Simulation summary

Q: What does PBEsol ΔSCF on r2SCAN geometries give for an added Si atom (bonded to 9 Ru at 2.48 to 2.82 Å; in the electrode's outer plane) at Si on Ru's site (in the electrode's outer plane) in a stack of Ru(0001)/a-SiO2/Ru(0001) stack with 1.1 extra O atoms per nm² (remark: atoms' shifts narrowly missed their lab check; one small model of the interface; the oxide's binding energies are probably too high)?
A: The Si 2p BE (vs. E_F, calibrated to one measured line) is 99.83 eV.

Q: What does r2SCAN with semicore states give for an O atom (bonded to 1 In and 3 Zn at 1.96 to 2.09 Å) in In-Zn-O in the amorphous phase (In:Zn at. ratio 1:2) (undefected host, quenched structure no. 4) (remark: such values missed their lab check; a learned potential made the glass)?
A: The ¹⁷O NMR quadrupolar coupling parameter C_Q is 1.83 MHz.

Q: What does DFT-HSE06 give for a ruthenium dopant on a germanium site in ordered GeSe0.75S0.25 (#2) (ordered alloy, Wyckoff position 2i with 1 S and 2 Se neighbors at an average distance of 2.53 Å) (remark: a charge may not be stable)?
A: The lower limit of the stable charge states is -2 e.

Q: What does DFT (LDA) give for wurtzite-type GaN with magnesium substituted on 16.7% and titanium on 16.7% of the cation sites ((0001) film, +2% epitaxial strain, one Ga32Mg8Ti8N48 SQS supercell) (remark: not checked against measurements)?
A: The longitudinal acoustic velocity along c (open circuit) is 7.20 km/s.

Task: estimate the r2SCAN-D4/SMD//B3LYP-D4 result for the aqueous cleavage of the Si-N bond of SiF3-NHSi(OH)3 (a cluster model of silicon nitride) by water (3 further explicit waters, in pure water, associative path) (remark: this method missed its lab check).
Answer: Gibbs free energy of the product complex relative to the separated reactants at 25 °C -62.3 kJ/mol

Q: What does transition-state theory on RPBE with PBEsol's prefactor give for a single Ru adatom at a square-microfaceted A step of Ru(0001) whose edge has Mn in every third site (remark: the same calculation in r2SCAN+rVV10 missed its lab check on barriers; the added element's arrangement is assumed)?
A: The Γ_hop per path on the terrace at 25 °C is 1.9 s⁻¹, the Γ_hop per path on the terrace at 100 °C is 550 s⁻¹, the Γ_hop per path on the terrace at 250 °C is 350000 s⁻¹ and the Γ_hop per path on the terrace at 400 °C is 1.3e+07 s⁻¹.

Task: estimate the DD-PBE0 on HSE06 geometries result for a tungsten dopant on a hafnium site next to a hafnium-site vacancy in ordered Hf0.5Zr0.5O2 (#7) (polar orthorhombic phase, Hf and Zr in alternate (001) planes, charge -3, spin 1/2, about C1 symmetry, nucleus: Zr with 7 O at 1.94 to 2.46 Å, 3.87 Å from the atom with the most spin) (remark: hardly checked against measurements for such a metal; the isotropic part lacks core polarization).
Answer: ⁹¹Zr anisotropic hyperfine coupling constant b (A∥ = a + 2b) -0.64 MHz

Task: estimate the r2SCAN+rVV10 result for the band of the O-H stretch of weakly hydrogen-bonded OH bonded to two Al (the 3rd highest in wavenumber of 3 such; one mode per cell) at the reacting site after the step Ru(dmbd)(CO)3 → Ru(dmbd)(CO)2* + CO (dmbd = 2,3-dimethylbutadiene) on hydroxyl-covered (0001) face of alpha-Al2O3 with 15.3 bridged OH groups/nm² (A_cell = 1.4 nm²) (remark: not checked against measurements; the product may have lower forms).
Answer: integrated IR absorption intensity per cell, polarised along the surface normal 150 km/mol